DFT results

gaseous tBuNHNH2, name: tert-butylhydrazine
functional: r2SCAN-D4//ωB97X-D3(BJ)
adiabatic ionization energy: 6.98 eV

gaseous Ni(OH)(Me-amd), name: (N,N'-dimethylacetamidinato)(hydroxo)nickel
functional: PBE0-D3(BJ)//ωB97X-D3(BJ)
remark: not checked against measurements; a ground state's spin is unsure
adiabatic ionization energy: 7.35 eV

gaseous SiFI2, name: fluorodiiodosilyl radical
functional: B2GP-PLYP-D3(BJ)//ωB97X-D3(BJ)
adiabatic ionization energy: 7.51 eV

gaseous SiBr3, name: tribromosilyl radical
functional: PBE0-D3(BJ)//ωB97X-D3(BJ)
adiabatic ionization energy: 7.68 eV

gaseous La(SH), name: (sulfanyl)lanthanum
functional: CCSD(T)//ωB97X-D3(BJ)
remark: not checked against measurements
adiabatic ionization energy: 5.74 eV
vertical electron affinity: 0.93 eV
adiabatic electron affinity: 0.97 eV
anion vertical detachment energy: 1.04 eV

gaseous BMeBr, name: bromo(methyl)boron
functional: PBE0-D3(BJ)//ωB97X-D3(BJ)
adiabatic ionization energy: 6.70 eV

gaseous Co(CO)3, name: tricarbonylcobalt
functional: CCSD(T)//ωB97X-D3(BJ)
remark: a large triples correction; spin-contaminated
adiabatic ionization energy: 7.30 eV

gaseous TiCl2(NH2), name: amidodichlorotitanium
functional: CCSD(T)//ωB97X-D3(BJ)
remark: not checked against measurements
adiabatic ionization energy: 8.00 eV
vertical electron affinity: 0.78 eV
adiabatic electron affinity: 1.16 eV
anion vertical detachment energy: 1.76 eV